Relaxed structures from a DFT study of N on Se's site at the I2 stacking fault on (0001) in CdSe (P63mc)

They can include metastable forms, forms that only their symmetry keeps from distorting, and reference structures, such as a clean host or a free molecule. Many lattices were held, and may come from another functional. Learned potentials proposed many of the starting structures, and made any amorphous part.

A periodic cell with the fault and a point defect at one site (96 Cd, 1 N and 95 Se atoms, charge -1), relaxed in r2SCAN:
192
Lattice="13.0401 -7.5287 0 0 15.0574 0 -2.1733 -1.2548 28.355" pbc="T T T"
Se 10.861 -3.76 2.639
Se 0.043 0.025 2.567
Se 4.306 0.024 2.565
Se 2.174 3.716 2.566
Se 6.528 3.768 2.638
Se 2.174 11.285 2.639
Se 6.509 -3.758 2.653
Se 8.683 0.007 2.652
Se 10.88 3.771 2.653
Se 0.001 7.515 2.653
Se 4.348 7.515 2.652
Se 8.706 7.536 2.653
Cd 10.917 -6.283 3.477
Cd 4.331 -2.462 3.477
Cd 8.691 -2.507 3.515
Cd 6.472 1.245 3.476
Cd 10.868 1.255 3.512
Cd 0.034 4.981 3.477
Cd 4.315 4.982 3.476
Cd 8.698 5.021 3.515
Cd 2.175 8.78 3.515
Cd 6.521 8.783 3.512
Cd 0.018 12.595 3.477
Cd 2.176 1.255 3.57
Se 10.877 -6.278 6.166
Se 4.349 -2.502 6.166
Se 8.698 -2.511 6.193
Se 2.178 1.254 6.232
Se 6.517 1.251 6.165
Se 10.869 1.253 6.19
Se 0.01 5.013 6.166
Se 4.344 5.015 6.166
Se 8.694 5.017 6.193
Se 2.177 8.784 6.193
Se 6.522 8.783 6.19
Se 0.004 12.555 6.166
Cd 6.515 -3.76 7.057
Cd 10.879 -3.77 7.052
Cd -0.005 -0.006 7.075
Cd 4.36 -0.006 7.076
Cd 8.689 0.004 7.059
Cd 2.178 3.775 7.075
Cd 6.513 3.757 7.052
Cd 10.878 3.768 7.056
Cd 0.003 7.519 7.057
Cd 4.35 7.518 7.059
Cd 8.705 7.533 7.056
Cd 2.177 11.303 7.052
Se 6.523 -3.764 9.734
Se 10.871 -3.764 9.731
Se 0.002 -0.001 9.748
Se 4.356 -0.002 9.749
Se 8.696 0.002 9.736
Se 2.178 3.769 9.748
Se 6.522 3.763 9.731
Se 10.873 3.764 9.733
Se 0.004 7.528 9.734
Se 4.352 7.526 9.736
Se 8.699 7.53 9.733
Se 2.179 11.293 9.731
Cd 10.869 -6.27 10.621
Cd 4.351 -2.514 10.622
Cd 8.698 -2.509 10.616
Cd 2.18 1.256 10.617
Cd 6.527 1.258 10.627
Cd 10.872 1.255 10.617
Cd 0.001 5.021 10.622
Cd 4.356 5.019 10.627
Cd 8.697 5.019 10.61
Cd 2.178 8.783 10.615
Cd 6.526 8.784 10.617
Cd 0.006 12.543 10.621
Se 10.868 -6.272 13.289
Se 4.352 -2.512 13.29
Se 8.696 -2.509 13.287
Se 2.179 1.256 13.288
Se 6.525 1.258 13.295
Se 10.872 1.255 13.289
Se 0.002 5.022 13.29
Se 4.353 5.019 13.295
Se 8.696 5.019 13.281
Se 2.176 8.782 13.287
Se 6.524 8.785 13.289
Se 0.004 12.545 13.289
Cd 8.697 -5.018 14.185
Cd 2.178 -1.254 14.174
Cd 6.523 -1.254 14.181
Cd 10.868 -1.255 14.182
Cd 0.005 2.511 14.174
Cd 4.35 2.509 14.189
Cd 8.701 2.512 14.181
Cd 2.177 6.273 14.181
Cd 6.528 6.277 14.182
Cd 10.869 6.273 14.171
Cd 0.005 10.037 14.185
Cd 4.349 10.036 14.182
Se 2.176 -1.253 16.837
Se 6.518 -1.25 16.847
Se 10.869 -1.257 16.847
Se 0.002 2.512 16.837
Se 8.701 2.515 16.846
Se 2.176 6.27 16.846
Se 6.528 6.279 16.846
Se 10.869 6.275 16.834
Se 0.003 10.042 16.85
Se 4.345 10.042 16.847
Se 8.698 -5.018 16.85
Se 4.347 2.51 16.853
Cd 6.522 -3.762 17.742
Cd 0.002 0.002 17.731
Cd 8.695 0.003 17.739
Cd 6.524 3.767 17.742
Cd 0.003 7.53 17.741
Cd 4.349 7.53 17.739
Cd 10.875 -3.767 17.754
Cd 4.342 -0.001 17.755
Cd 2.17 3.761 17.755
Cd 10.872 3.774 17.753
Cd 8.704 7.529 17.753
Cd 2.174 11.302 17.754
Se 6.517 -3.764 20.402
Se 10.88 -3.776 20.414
Se -0.004 0.001 20.386
Se 4.324 -0.008 20.416
Se 8.689 0.001 20.4
Se 2.153 3.753 20.416
Se 6.516 3.765 20.403
Se 10.866 3.786 20.414
Se -0.003 7.53 20.402
Se 4.343 7.529 20.4
Se 8.709 7.521 20.414
Se 2.168 11.314 20.415
Cd 8.693 -5.02 21.297
Cd 10.862 -1.262 21.295
Cd 6.51 -1.25 21.296
Cd 4.34 2.508 21.298
Cd 8.698 2.514 21.295
Cd 2.17 6.267 21.296
Cd 6.523 6.279 21.295
Cd -0.003 10.043 21.297
Cd 4.336 10.042 21.295
Cd 2.141 -1.239 21.363
Cd -0.004 2.478 21.362
Cd 10.89 6.29 21.36
Se 8.69 -5.02 23.951
Se 10.856 -1.27 23.953
Se 2.09 -1.21 24.012
Se 6.503 -1.243 23.954
Se -0.006 2.422 24.011
Se 4.339 2.508 23.951
Se 8.704 2.514 23.953
Se 2.172 6.258 23.954
Se 6.526 6.286 23.953
Se 10.937 6.318 24.009
Se -0.006 10.041 23.951
Se 4.325 10.042 23.953
Cd 6.512 -3.764 24.819
Cd 8.687 0.001 24.842
Cd 6.516 3.765 24.82
Cd -0.007 7.527 24.819
Cd 4.341 7.528 24.842
Cd 10.885 -3.787 24.851
Cd 4.308 -0.01 24.851
Cd 2.143 3.741 24.851
Cd 10.868 3.798 24.851
Cd 8.719 7.519 24.851
Cd 2.16 11.326 24.852
Cd -0.009 0 25.301
Se 6.508 -3.759 27.48
Se 2.138 -3.661 27.505
N -0.006 0.001 27.482
Se 4.237 -0.026 27.504
Se 8.69 0.001 27.503
Se -2.104 3.688 27.505
Se 2.094 3.686 27.504
Se 6.523 3.769 27.481
Se 10.894 3.868 27.505
Se -0.004 7.52 27.48
Se 4.343 7.53 27.503
Se 8.793 7.505 27.505
Cd -1.789 -1.03 28.203
Cd 1.777 -1.029 28.201
Cd -0.005 2.06 28.201
Cd 4.293 -4.979 28.335
Cd 8.701 -5.025 28.31
Cd 6.458 -1.231 28.333
Cd 4.329 2.501 28.309
Cd 8.738 2.549 28.333
Cd -2.168 6.213 28.335
Cd 2.161 6.212 28.333
Cd 6.574 6.297 28.334
Cd -0.004 10.052 28.31
